First-principles data

Task: estimate the r2SCAN meta-GGA result for CuAuCdZn [P4/nmm].
Answer: formation energy -0.13 eV atom⁻¹